Simulation summary

Within HSE, the (001) surface of Ti2NbCo3 (space group Imma) (17.6 Å film) (remark: doubtful: it includes the strain energy of another functional's geometry) is found to have a surface energy of 2.67 J/m2. Within r²SCAN+SOC, a (10$\bar{1}$0)-oriented Y$_{3}$GeTe$_{2}$ surface (space group P$\bar{3}$m1, No. 164) (11.0 Å thick) is found to have a work function of 3.38 eV. An atomically thin sheet of WSTe (space group P6$_{3}$mc, No. 186) (N = 2 layers) was studied in rev-vdW-DF2 (remark: doubtful), where its electron affinity equals 3.27 eV. CoPdNi$_{4}$ (space group C2/m, No. 12) was studied in SevenNet-l3i5 (machine-learned potential), where its volume equals 11.7 Å³/atom. Within PET-OMAD-S (machine-learned potential), Hg$_{3}$SSe$_{2}$ (space group Cc, No. 9) is found to have an energy of formation of -0.19 eV/atom. A (10-11) film of Nb6Ni7 (about 8 Å thick, with Ti for the outermost Nb) was studied in HSE, where its density of states within about 0.2 eV of the Fermi level equals 0.816 states/eV per atom. Within MACE-MPA-0 (machine-learned potential), Nb4Te5S (space group Cm) is found to have a bulk modulus of 44 GPa. Within GGA-PBEsol, Bi substituting for Sb in CsSnSb (space group P63mc) (1 in 8) is found to have a calculated widest gap near the Fermi level of 0.319 eV and a calculated gap between filled and empty levels of 0.319 eV. Within GGA-PBEsol, a neutral Sc vacancy in Sr2ScPt4Zn3 (space group P-4m2) (40-atom cell) is found to have a density of states within about 0.4 eV of the Fermi level of 0.390 states/eV per atom. Within GGA-PBEsol, a (100)-oriented MoPd$_{3}$ surface (space group I4/mmm, No. 139) (5.7 Å thick) is found to have a calculated band gap of 0.00 eV. Within r²SCAN+D3(BJ), a substitutional Bi impurity at the Te site (site 2 of 2) in InGa$_{2}$TeSe$_{2}$ (space group P3m1, No. 156) (1-in-8 replacement) (remark: doubtful: the moment doesn't fit the electron count, so bands are partly filled on this k-mesh) is found to have a net spin moment of the cell of 0.556 μB and a largest spin moment on one atom of 0.150 μB. Within MACE-MPA-0 (machine-learned potential), neutral Ag on the As site in AgAsO$_{3}$ (space group R$\bar{3}$, No. 148) (30-atom supercell, referenced to the pure elements) is found to have a defect formation energy of 5.41 eV. An atomically thin sheet of SrBiSe$_{2}$F (space group P4/nmm, No. 129) (1 monolayer) was studied in vdW-DF-C09, where its electron affinity equals 4.64 eV. a (101)-oriented Sc$_{2}$BiO$_{2}$ surface (space group I4/mmm, No. 139) (3.5 Å thick) was studied in r²SCAN+D3(BJ)-ATM, where its density of states within about 0.2 eV of the Fermi level equals 0.293 states/eV per atom. A neutral H interstitial in Fe$_{2}$Pt$_{3}$Ni$_{3}$ (space group Pmmm, No. 47) (32-atom supercell, referenced to the pure elements) was studied in r²SCAN+rVV10 (remark: doubtful: it includes the strain energy of another functional's geometry), where its defect formation energy equals 0.49 eV. Within GGA-PBEsol, Nb$_{2}$IrSi$_{2}$ (space group P4/mbm, No. 127) is found to have an energy of formation of -0.73 eV/atom. Within GGA-PBEsol, a (100)-oriented AgCd$_{2}$GaO$_{4}$ surface (space group I$\bar{4}$2m, No. 121) (7.7 Å thick) is found to have a surface energy of 1.09 J/m2. Fe$_{5}$Co$_{6}$Ge (space group Immm, No. 71) was studied in GGA-PBEsol, where its net moment equals 1.92 μB/atom. Ta$_{2}$RuN$_{3}$ (space group P$\bar{6}$2m, No. 189) was studied in GGA-PBEsol, where its lowest optical phonon at the zone centre (negative if imaginary) equals 68.66 cm⁻¹. VNiGa (space group P6$_{3}$/mmc, No. 194) was studied in GGA-PBEsol, where its bulk modulus equals 188 GPa. The (100) surface of Sc2ZnAl2 (space group P4/mbm) (6.5 Å film) was studied in HSE, where its density of states within about 0.2 eV of the Fermi level equals 0.610 states/eV per atom. Within optPBE-vdW, a (010)-oriented thallium manganese chloride surface (space group Pnma, No. 62) (7.5 Å thick) is found to have an ionization energy of 5.94 eV. Within rMS-RPBEl, a substitutional In impurity at the Y site in Y$_{2}$C$_{3}$N$_{6}$ (space group R$\bar{3}$c, No. 167) (1-in-8 replacement) (remark: doubtful: it includes the strain energy of another functional's geometry) is found to have a substitution energy of 5.21 eV. A neutral Rh vacancy (next to 3 Ga and 5 Sc) in Sc2Rh3Ga (space group P-3m1) (36-atom cell) was studied in GGA-PBEsol, where its density of states within about 0.4 eV of the Fermi level equals 0.354 states/eV per atom. a (110)-oriented TaMn surface (space group Pm$\bar{3}$m, No. 221) (10.7 Å thick) was studied in MACE-MPA-0 (machine-learned potential), where its surface energy equals 2.51 J/m2. a (110)-oriented Ir$_{2}$CuZn surface (space group P4mm, No. 99) (5.7 Å thick) was studied in PET-OMAD-S (machine-learned potential), where its surface energy equals 2.37 J/m2. Within vdW-DF-C09, a neutral vacancy on the Sr sublattice in Sr$_{2}$Au$_{6}$Zn$_{3}$ (space group R$\bar{3}$c, No. 167) (44-atom supercell, referenced to the pure elements) (remark: doubtful: it includes the strain energy of another functional's geometry) is found to have a defect formation energy of 4.98 eV. Within r²SCAN, Ga substituting for Hg in CsCl-type CaHg (space group Pm-3m) (1 in 16) is found to have a substitution energy of 0.25 eV. Within MS0, Y$_{2}$Ag$_{2}$S$_{2}$TeSe (space group P1, No. 1) is found to have a calculated band gap of 1.08 eV. A thin (100)-oriented layer of RuIn$_{3}$ (thickness ≈ 7 Å, Pb substituted for the outermost In) was studied in GGA-PBEsol, where its work function equals 4.15 eV. Within LDA+U, a (0001)-oriented plutonium trichloride surface (space group P6$_{3}$/m, No. 176) (8.3 Å thick) is found to have a largest spin moment on one atom of 4.711 μB. A substitutional Ge impurity at the Si site (site 6 of 8) in Mo$_{2}$Co$_{2}$Ni$_{3}$Si$_{8}$ (space group R3m, No. 160) (1-in-24 replacement) was studied in optB88-vdW, where its density of states within about 0.4 eV of the Fermi level equals 0.456 states/eV per atom.